{"formula": "tetragonal AgBeAuO4", "sg": "P4/nmm", "xc": "r²SCAN+rVV10", "net magnetization [μB/atom]": 0.0}
{"formula": "tetragonal K3Mg2F7", "sg": "I4/mmm", "xc": "r²SCAN+rVV10", "net magnetization [μB/atom]": 0.0}
{"formula": "trigonal In2Ti2Nb2N3", "sg": "P-3m1", "xc": "r²SCAN", "net magnetization [μB/atom]": 0.0}
{"formula": "tetragonal Ta3Ni7Te2", "sg": "P-4m2", "xc": "r²SCAN", "net magnetization [μB/atom]": 0.0}
{"formula": "Ta3Zn2N2", "sg": "P63/mmc", "xc": "r²SCAN", "net magnetization [μB/atom]": 0.0}
{"formula": "tetragonal LiMg4RhF12", "sg": "I41md", "xc": "r²SCAN", "net magnetization [μB/atom]": 0.0}
{"formula": "triclinic V9SiO25", "sg": "P-1", "xc": "r²SCAN+U", "remark": "the magnetic order is undecided", "net magnetization [μB/atom]": 0.0}
{"formula": "hexagonal Co2SbTe", "sg": "P-6m2", "xc": "r²SCAN+rVV10", "net magnetization [μB/atom]": 0.7}